HSE06 predicts that BaRh$_{2}$GaAs in I4mm, No. 107 (remark: without LO-TO splitting) has a top zone-centre optical mode of 267 cm-1.